A surface Hf atom (bonded to 6 O; 0.9 Å below the adsorbate-free surface's top heavy atom) beside intact adsorbed SiF4 on clean monoclinic HfO2(001) slab (surface coverage 0.95 nm⁻²) was studied in r2SCAN on r2SCAN+rVV10 geometries (remark: the surface is metastable, as it has a lower form; at best metastable, as a reacted form is lower; a bond of the surface opens), where its Bader charge on Hf in the ground state equals 2.65 e and its q_Bader(Hf) with the core hole (hole charge included) equals 2.79 e.
A Hf-on-Nb substitution in NbSi2 (space group P6222, #180) was studied in r2SCAN, where its Bader charge on Hf equals 1.36 e, its μ(Hf) equals 0 μ_B, its relaxation volume equals 3.9 Å³, its minimum Hf-Si distance equals 2.64 angstrom and its minimum Hf-Nb distance equals 3.24 angstrom.